Ag2HgGeS2Te2 (Fmm2) | LDA | volume 26.0 Å3/atom
antifluorite dipotassium selenide | PBEsol | arithmetic mean of the Voigt and Reuss shear moduli 8.75 GPa | polycrystalline Young's modulus (Hill) 22.49 GPa | elastic modulus C11 30.74 GPa | elastic modulus C12 10.81 GPa | elastic modulus C44 8.02 GPa | highest Gamma-point phonon wavenumber of the calculated cell 152.9 cm⁻¹
Sr2Ca2As2S (#139) | HSE06 | volume 30.2 Å3/atom
Ga5P4Sb (I-4m2) | TPSS (remark: doubtful: it includes the strain energy of another functional's geometry) | ΔEf -0.31 eV atom⁻¹